Simulation summary

- Al2SiO5 glass, reaction Si-O + H2O → Si-OH + H-O of one molecule with one Si-O bond, single typical site: bond length 1.6 Å, Si under attack with 4 O neighbors, departing O with 2 Si neighbors and a bond angle of 137°: r²SCAN+rVV10 (remark: barely checked against measurements; a learned potential made the glass; other bonds change too; probably about 0.2 eV too low, to judge by coupled cluster on molecules; the search is unsure in glasses with a metal; includes the molecule's move from another atom, where it may react more easily; the attacked bond doesn't fully break; a higher saddle may lie on the way) activation barrier (from the molecule's lowest state beside the bond) 2.23 eV
- SiI3 adsorbed on the Co/Si-terminated CoSi(100) surface: RPBE//rev-vdW-DF2 (remark: the same calculation in rev-vdW-DF2 missed its lab check; some starts fell apart, so it may be short-lived) formation energy (against HI(g), SiH4(g) and H2(g)) -3.17 eV
- Ti in #194, Ag diffusing by the vacancy mechanism, on the Ti sublattice, in a pair with one Ti vacancy: PBEsol on r²SCAN geometries (remark: not checked against measurements) migration barrier (within the (001) plane) 0.74 eV, upper bound on the migration barrier (in all three dimensions) 0.90 eV, top of the highest hop in which the guest moves (above the lowest guest-vacancy pair) 0.74 eV, solute-vacancy binding energy (positive if they attract) 0.14 eV
- a-InGaZnO (In:Ga:Zn = 2:1:2), O atom (bonded to 3 In and 1 Zn at 1.95 to 2.29 Å), quenched structure 3, no defects: HSE06 on r²SCAN geometries (remark: such values missed their lab check; a learned potential made the glass) quadrupole coupling C_Q of ¹⁷O -2.48 MHz
- gas-phase formation of Ir(NH2NH)F5 and HF from IrF6 and N2H4 by protonolysis: ωB97X-D3(BJ) activation entropy at 298 K and 1 bar (from separated reactants, quartet path) -125.1 J/(mol K), zero-point contribution to the activation enthalpy (from separated reactants, quartet path) -4.7 kJ/mol
- C6H6* dissociation to cyclo[CCHCHCHCHCH]* and H* over Ir(211): optB88-vdW//rev-vdW-DF2 (remark: not checked against measurements) reaction energy (each species adsorbed separately) 0.28 eV
- amorphous oxide of In and Zn in the atomic ratio 1:3, Zn atom (neighbours O at 1.96, 1.96, 2.04 and 2.10 Å; H at 1.73 Å; nearest metal Zn at 2.85 Å; 1.73 Å from the defect) at interstitial H (charge 0; as H on metal; nearest metals Zn at 1.7 Å, Zn at 2.1 Å, Zn at 2.8 Å, Zn at 3.0 Å and Zn at 3.1 Å): HSE06 on r²SCAN geometries (remark: a learned potential made the glass; the structure isn't a minimum in HSE06; this form is never the stable one in HSE06) net s spin on the atom (in its PAW sphere) -0.005 electrons, net p spin on the atom (in its PAW sphere) 0.022 electrons, net d spin on the atom (in its PAW sphere) 0.071 electrons
- H added to a threefold-coordinated C atom (bonded to three Si) near the interface of SiO2 with the polar surfaces of 4H-SiC (model 3), 0.9 Å into the 4H-SiC from its (000-1) carbon-face interface with SiO2 (interface 2): HSE06 (remark: one site in one model; a lower structure may be missing; this method missed its lab check) binding energy (positive if bound) relative to a free H atom (charge 0 before and after) 4.46 eV, binding energy (positive if bound) relative to a free H atom (Fermi level at the VBM of 4H-SiC) 4.46 eV, binding energy (positive if bound) relative to a free H atom (Fermi level at mid-gap of 4H-SiC) 4.46 eV, binding energy (positive if bound) relative to a free H atom (Fermi level at the CBM of 4H-SiC) 3.04 eV
- a free-standing (111) film of 4 cation layers cut from polar orthorhombic (Pca21) HfO2, polar axis c, with 1 × (OH⁻ added on the positive face and H⁺ added on the negative face) per 45 Å² cell: r²SCAN+rVV10 (remark: not checked against measurements) change from the bulk in the spacing between cation layers 1 and 2 (counted from the polarization's positive face) 0.3 %, change from the bulk in the spacing between cation layers 2 and 3 (counted from the polarization's positive face) 0.0 %, change from the bulk in the spacing between cation layers 3 and 4 (counted from the polarization's positive face) -0.5 %
- θ-TaN in P-6m2, Mo on Ta's site: RPBE (remark: not checked against measurements) lowest principal value of the elastic dipole (positive if it expands the crystal) -4.7 eV, middle principal value of the elastic dipole (positive if it expands the crystal) -3.0 eV, highest principal value of the elastic dipole (positive if it expands the crystal) -3.0 eV
- TiF3 + CH3F abstraction channel of the gas-phase TiF4 + CH3 reaction: r²SCAN-D4//ωB97X-D3(BJ) (remark: the same calculation in ωB97M-V missed its lab check on activation energies; the saddle lies below the separated products) activation enthalpy at 298 K (from separated reactants, doublet path) 96.8 kJ/mol
- RP-type layered perovskite Sr3Hf2O7, (001) film at 0% biaxial strain, space group Cmc21, the ideal Ruddlesden-Popper cell's axes a ≤ b, single domain at 0 K and fixed strain: PBEsol (remark: not checked against measurements) permittivity between fields of ±1 MV/cm (normal to the film) 17.7, polarization induced by 1 MV/cm (normal to the film) 1.48 μC/cm², energy density stored at 1 MV/cm (normal to the film) 0.74 J/cm³